InGaZnO4 (amorphous, low density, 5.24 g/cm³), Ga atom (bonded to 4 O; 3.86 Å from the defect) at an O vacancy (charge 0; the missing O was bonded to 2 Ga and 1 Zn; nearest metals Ga at 1.5 Å, Ga at 1.6 Å, Zn at 1.9 Å, Zn at 3.1 Å and Ga at 3.7 Å) by HSE06 on r2SCAN geometries (remark: such values missed their lab check; a learned potential made the glass) -> ⁷¹Ga quadrupolar coupling constant C_Q 22.8 MHz